bare (-111) surface of monoclinic HfO$_{2}$, surface Hf atom (bonded to 6 O, and to O of the adsorbate; 1.3 Å below the adsorbate-free surface's top heavy atom; one of 2 alike) beside intact adsorbed HCOOH, θ = 0.76 nm⁻²; r2SCAN ΔSCF on r2SCAN+rVV10 geometries (remark: its lab check passed, but had no case like this; at best metastable, as a reacted form is lower; less sure for a transition metal in a compound); Hf 4f7/2 core-level shift with respect to the substrate line 0.05 eV; ΔBE_initial(Hf 4f7/2) vs. substrate peak -0.06 eV; final-state contribution to the Hf 4f7/2 core-level shift relative to the substrate peak 0.11 eV
SiO$_{2}$(101) (α-cristobalite, single SiOH: 4.9 nm⁻²), Hf atom (bonded to 4 Br, and to 2 O of the surface) of intact adsorbed HfBr4, θ = 0.61 nm⁻²; HSE06 ΔSCF on r2SCAN+rVV10 geometries (remark: not checked against measurements; less sure for a transition metal in a compound); hafnium 4f7/2 core-electron binding energy shift (ΔCEBE) from Hf bonded to 4 Br in gaseous HfBr$_{4}$ -0.73 eV
bare Si(100), with buckled dimers (p(2×2)), Hf atom (bonded to 4 Cl, and to 2 Si of the surface) of intact adsorbed HfCl4, coverage 0.85 per nm²; r2SCAN ΔSCF on r2SCAN+rVV10 geometries (remark: not checked against measurements; at best metastable, as a reacted form is lower; less sure, as electrons probably drifted into a level that the hole pulls down; less sure for a transition metal in a compound); hafnium 4f7/2 core-electron binding energy shift (ΔCEBE) from Hf bonded to 4 Cl in gaseous HfCl$_{4}$ -2.06 eV; final-state term of ΔBE(Hf 4f7/2) vs. gas-phase HfCl$_{4}$ (reference Hf bonded to 4 Cl) -2.44 eV
hydroxyl-covered (0001) face of alpha-Al$_{2}$O$_{3}$ bearing 15.3 bridged OH groups per square nanometre, Hf atom (bonded to 4 Br, and to 3 O of the surface) of intact adsorbed HfBr4, θ = 0.73 nm⁻²; PBEsol ΔSCF on r2SCAN+rVV10 geometries (remark: not checked against measurements; less sure for a transition metal in a compound); hafnium 4f7/2 core-electron binding energy shift (ΔCEBE) from Hf bonded to 4 Br in gaseous HfBr$_{4}$ -2.58 eV
hydroxylated anatase TiO2(001), with 4.7 terminal OH per nm², Hf atom (in C11H24HfN3; bonded to 3 N and 5 C, and to O of the surface) of reacted HfCp(NMe2)3 (turned into C11H24HfN3 (with H from the slab, on O)), coverage 0.78 per nm²; PBEsol ΔSCF on r2SCAN+rVV10 geometries (remark: not checked against measurements; the real surface's full reconstruction is left out; other products may be lower; less sure for a transition metal in a compound); Hf 4f7/2 XPS chemical shift relative to hafnium bonded to 3 N and 5 C in gaseous cyclopentadienyl tris(dimethylamino)hafnium 0.40 eV
β-Si$_{3}$N$_{4}$(0001) termination carrying 6.0 NH$_{2}$ + 6.0 NH per nm², Hf atom (bonded to 4 I, and to N of the surface) of intact adsorbed HfI4, θ = 0.67 nm⁻²; HSE06 ΔSCF on r2SCAN+rVV10 geometries (remark: not checked against measurements; less sure, as electrons probably drifted into a level that the hole pulls down; less sure for a transition metal in a compound); hafnium 4f7/2 core-electron binding energy shift (ΔCEBE) from Hf bonded to 4 I in gaseous HfI$_{4}$ -2.12 eV
pristine tungsten (110) substrate, Hf atom (in C10H9ClHf; bonded to 10 C and Cl, and to 3 W of the surface) of reacted HfCp2Cl2 (split into C10H9ClHf (on W), H (on W) and Cl (on W)), θ = 0.88 nm⁻²; r2SCAN ΔSCF on r2SCAN+rVV10 geometries (remark: not checked against measurements; other products may be lower; less sure for a transition metal in a compound); core-level Hf 4f7/2 binding-energy shift (relative to Hf bonded to 2 Cl and 10 C in gaseous HfCp2Cl2, after adding the adsorbate-free surface's work function) -1.83 eV; initial-state part of the Hf 4f7/2 shift (relative to Hf bonded to 2 Cl and 10 C in gaseous HfCp2Cl2, after adding the adsorbate-free surface's work function) 0.74 eV; final-state (screening) part of the Hf 4f7/2 shift (relative to Hf bonded to 2 Cl and 10 C in gaseous HfCp2Cl2, after adding the adsorbate-free surface's work function) -2.57 eV
bare (110) face of GaAs, Hf atom (in C6H18HfN3; bonded to 3 N, and to 2 As of the surface) of the adsorbed product of the step Hf(NMe2)4 → Hf(NMe2)3* + NMe2*, θ = 0.74 nm⁻²; PBEsol ΔSCF on r2SCAN+rVV10 geometries (remark: not checked against measurements; the product may have lower forms; less sure, as electrons probably drifted into a level that the hole pulls down; less sure for a transition metal in a compound); BE(Hf 4f7/2) − BE(Hf 4f7/2, Hf bonded to 4 N in gaseous Hf(NMe2)4) 0.59 eV
pristine molybdenum (110) substrate, Hf atom (in C10H9ClHf; bonded to 10 C and Cl, and to 3 Mo of the surface) of reacted HfCp2Cl2 (split into C10H9ClHf (on Mo), H (on Mo) and Cl (on Mo)), θ = 0.89 nm⁻²; r2SCAN ΔSCF on r2SCAN+rVV10 geometries (remark: not checked against measurements; other products may be lower; less sure for a transition metal in a compound); core-level Hf 4f7/2 binding-energy shift (relative to Hf bonded to 2 Cl and 10 C in gaseous HfCp2Cl2, after adding the adsorbate-free surface's work function) -2.08 eV; initial-state part of the Hf 4f7/2 shift (relative to Hf bonded to 2 Cl and 10 C in gaseous HfCp2Cl2, after adding the adsorbate-free surface's work function) 0.52 eV; final-state (screening) part of the Hf 4f7/2 shift (relative to Hf bonded to 2 Cl and 10 C in gaseous HfCp2Cl2, after adding the adsorbate-free surface's work function) -2.60 eV